Task: estimate the r²SCAN+rVV10 result for non-crystalline AlO0.6N0.6 (remark: a learned potential made the glass; this method failed its lab check; its conductivities tend to be low).
Answer: Allen-Feldman thermal conductivity (600 K) 1.98 W/(m K)

Task: estimate the r²SCAN+rVV10 result for amorphous C80B15Si5 at 2.049 g/cm³ (remark: a learned potential made the glass; this method failed its lab check; its conductivities tend to be low).
Answer: Allen-Feldman thermal conductivity (600 K) 2.29 W/(m K)

Q: What does r²SCAN+rVV10 give for non-crystalline Hf0.84Lu0.16O0.768N0.768 (remark: a learned potential made the glass; this method failed its lab check; its conductivities tend to be low)?
A: The Allen-Feldman thermal conductivity (100 K) is 0.423 W/(m K), the Allen-Feldman thermal conductivity (150 K) is 0.566 W/(m K), the Allen-Feldman thermal conductivity (200 K) is 0.677 W/(m K), the Allen-Feldman thermal conductivity (250 K) is 0.760 W/(m K), the Allen-Feldman thermal conductivity (400 K) is 0.895 W/(m K) and the Allen-Feldman thermal conductivity (500 K) is 0.937 W/(m K).

Task: estimate the r²SCAN+rVV10 result for non-crystalline 76Ta2O5–24Nb2O5 (mol%) (remark: a learned potential made the glass; this method failed its lab check; its conductivities tend to be low).
Answer: Allen-Feldman thermal conductivity (600 K) 0.810 W/(m K)

Task: estimate the r²SCAN+rVV10 result for non-crystalline Ga21Se79 (remark: a learned potential made the glass; this method failed its lab check; its conductivities tend to be low).
Answer: Allen-Feldman thermal conductivity (600 K) 0.155 W/(m K)

Task: estimate the r²SCAN+rVV10 result for non-crystalline 71.4SiO2–19B2O3–9.5ZrO2 (mol%) (remark: a learned potential made the glass; this method failed its lab check; its conductivities tend to be low).
Answer: Allen-Feldman thermal conductivity (600 K) 0.843 W/(m K)

Task: estimate the r²SCAN+rVV10 result for amorphous B57Si43 at 2.421 g/cm³ (remark: a learned potential made the glass; this method failed its lab check; its conductivities tend to be low).
Answer: Allen-Feldman thermal conductivity (100 K) 0.403 W/(m K), Allen-Feldman thermal conductivity (150 K) 0.581 W/(m K), Allen-Feldman thermal conductivity (200 K) 0.692 W/(m K), Allen-Feldman thermal conductivity (250 K) 0.763 W/(m K), Allen-Feldman thermal conductivity (400 K) 0.861 W/(m K) and Allen-Feldman thermal conductivity (500 K) 0.889 W/(m K)

Q: What does r²SCAN+rVV10 give for non-crystalline Al0.62Si0.3Ba0.08O0.908N0.468 (remark: a learned potential made the glass; this method failed its lab check; its conductivities tend to be low)?
A: The Allen-Feldman thermal conductivity (600 K) is 1.36 W/(m K).

Q: What does r²SCAN+rVV10 give for non-crystalline 43.3Ta2O5–42.5HfO2–14.2Al2O3 (mol%) (remark: a learned potential made the glass; this method failed its lab check; its conductivities tend to be low)?
A: The Allen-Feldman thermal conductivity (600 K) is 0.863 W/(m K).

Task: estimate the r²SCAN+rVV10 result for non-crystalline 66SnO2–27SiO2–7ZnO (mol%) (remark: a learned potential made the glass; this method failed its lab check; its conductivities tend to be low).
Answer: Allen-Feldman thermal conductivity (100 K) 0.369 W/(m K), Allen-Feldman thermal conductivity (150 K) 0.483 W/(m K), Allen-Feldman thermal conductivity (200 K) 0.558 W/(m K), Allen-Feldman thermal conductivity (250 K) 0.610 W/(m K), Allen-Feldman thermal conductivity (400 K) 0.694 W/(m K) and Allen-Feldman thermal conductivity (500 K) 0.720 W/(m K)

Task: estimate the r²SCAN+rVV10 result for non-crystalline Si0.56Ca0.44O1.174N0.258 (remark: a learned potential made the glass; this method failed its lab check; its conductivities tend to be low).
Answer: Allen-Feldman thermal conductivity (100 K) 0.463 W/(m K), Allen-Feldman thermal conductivity (150 K) 0.631 W/(m K), Allen-Feldman thermal conductivity (200 K) 0.739 W/(m K), Allen-Feldman thermal conductivity (250 K) 0.812 W/(m K), Allen-Feldman thermal conductivity (400 K) 0.936 W/(m K) and Allen-Feldman thermal conductivity (500 K) 0.978 W/(m K)

Task: estimate the r²SCAN+rVV10 result for amorphous As10Se76S14 (remark: a learned potential made the glass; this method failed its lab check; its conductivities tend to be low).
Answer: Allen-Feldman thermal conductivity (100 K) 0.120 W/(m K), Allen-Feldman thermal conductivity (150 K) 0.125 W/(m K), Allen-Feldman thermal conductivity (200 K) 0.127 W/(m K), Allen-Feldman thermal conductivity (250 K) 0.128 W/(m K), Allen-Feldman thermal conductivity (400 K) 0.129 W/(m K) and Allen-Feldman thermal conductivity (500 K) 0.129 W/(m K)

Q: What does r²SCAN+rVV10 give for non-crystalline Sb24Ge10Se66 (remark: a learned potential made the glass; this method failed its lab check; its conductivities tend to be low)?
A: The Allen-Feldman thermal conductivity (600 K) is 0.149 W/(m K).

Q: What does r²SCAN+rVV10 give for non-crystalline Si86N14 (ρ = 2.564 g/cm³) (remark: a learned potential made the glass; this method failed its lab check; its conductivities tend to be low)?
A: The Allen-Feldman thermal conductivity (600 K) is 0.869 W/(m K).

Q: What does r²SCAN+rVV10 give for amorphous Al57Mg33Si10 oxide (remark: a learned potential made the glass; this method failed its lab check; its conductivities tend to be low)?
A: The Allen-Feldman thermal conductivity (100 K) is 0.575 W/(m K), the Allen-Feldman thermal conductivity (150 K) is 0.889 W/(m K), the Allen-Feldman thermal conductivity (200 K) is 1.12 W/(m K), the Allen-Feldman thermal conductivity (250 K) is 1.28 W/(m K), the Allen-Feldman thermal conductivity (400 K) is 1.54 W/(m K) and the Allen-Feldman thermal conductivity (500 K) is 1.62 W/(m K).

Q: What does r²SCAN+rVV10 give for non-crystalline 33.3Ta2O5–48.5HfO2–18.2Y2O3 (mol%) (remark: a learned potential made the glass; this method failed its lab check; its conductivities tend to be low)?
A: The Allen-Feldman thermal conductivity (100 K) is 0.410 W/(m K), the Allen-Feldman thermal conductivity (150 K) is 0.557 W/(m K), the Allen-Feldman thermal conductivity (200 K) is 0.665 W/(m K), the Allen-Feldman thermal conductivity (250 K) is 0.744 W/(m K), the Allen-Feldman thermal conductivity (400 K) is 0.873 W/(m K) and the Allen-Feldman thermal conductivity (500 K) is 0.913 W/(m K).

Q: What does r²SCAN+rVV10 give for non-crystalline As5S50Te45 (remark: a learned potential made the glass; this method failed its lab check; its conductivities tend to be low)?
A: The Allen-Feldman thermal conductivity (600 K) is 0.146 W/(m K).

Q: What does r²SCAN+rVV10 give for non-crystalline 57.1HfO2–23.8Nb2O5–12.2La2O3–6.8SiO2 (mol%) (remark: a learned potential made the glass; this method failed its lab check; its conductivities tend to be low)?
A: The Allen-Feldman thermal conductivity (100 K) is 0.389 W/(m K), the Allen-Feldman thermal conductivity (150 K) is 0.524 W/(m K), the Allen-Feldman thermal conductivity (200 K) is 0.623 W/(m K), the Allen-Feldman thermal conductivity (250 K) is 0.696 W/(m K), the Allen-Feldman thermal conductivity (400 K) is 0.817 W/(m K) and the Allen-Feldman thermal conductivity (500 K) is 0.856 W/(m K).

Q: What does r²SCAN+rVV10 give for non-crystalline 62.6SnO2–25.7HfO2–11.7Al2O3 (mol%) (remark: a learned potential made the glass; this method failed its lab check; its conductivities tend to be low)?
A: The Allen-Feldman thermal conductivity (600 K) is 0.938 W/(m K).

Task: estimate the r²SCAN+rVV10 result for non-crystalline Sb23Ga17Se60 (remark: a learned potential made the glass; this method failed its lab check; its conductivities tend to be low).
Answer: Allen-Feldman thermal conductivity (100 K) 0.158 W/(m K), Allen-Feldman thermal conductivity (150 K) 0.171 W/(m K), Allen-Feldman thermal conductivity (200 K) 0.176 W/(m K), Allen-Feldman thermal conductivity (250 K) 0.178 W/(m K), Allen-Feldman thermal conductivity (400 K) 0.181 W/(m K) and Allen-Feldman thermal conductivity (500 K) 0.182 W/(m K)

Task: estimate the r²SCAN+rVV10 result for non-crystalline 38.6Al2O3–18.9Y2O3–28.3HfO2–14.2ZrO2 (mol%) (remark: a learned potential made the glass; this method failed its lab check; its conductivities tend to be low).
Answer: Allen-Feldman thermal conductivity (600 K) 1.10 W/(m K)

Task: estimate the r²SCAN+rVV10 result for amorphous C64B18Si18 at 2.051 g/cm³ (remark: a learned potential made the glass; this method failed its lab check; its conductivities tend to be low).
Answer: Allen-Feldman thermal conductivity (100 K) 0.401 W/(m K), Allen-Feldman thermal conductivity (150 K) 0.645 W/(m K), Allen-Feldman thermal conductivity (200 K) 0.841 W/(m K), Allen-Feldman thermal conductivity (250 K) 0.993 W/(m K), Allen-Feldman thermal conductivity (400 K) 1.27 W/(m K) and Allen-Feldman thermal conductivity (500 K) 1.36 W/(m K)

Q: What does r²SCAN+rVV10 give for non-crystalline Sb9Ge8Te83 (remark: a learned potential made the glass; this method failed its lab check; its conductivities tend to be low)?
A: The Allen-Feldman thermal conductivity (600 K) is 0.144 W/(m K).

Q: What does r²SCAN+rVV10 give for non-crystalline As22Ge14Se64 (remark: a learned potential made the glass; this method failed its lab check; its conductivities tend to be low)?
A: The Allen-Feldman thermal conductivity (100 K) is 0.123 W/(m K), the Allen-Feldman thermal conductivity (150 K) is 0.132 W/(m K), the Allen-Feldman thermal conductivity (200 K) is 0.136 W/(m K), the Allen-Feldman thermal conductivity (250 K) is 0.138 W/(m K), the Allen-Feldman thermal conductivity (400 K) is 0.140 W/(m K) and the Allen-Feldman thermal conductivity (500 K) is 0.141 W/(m K).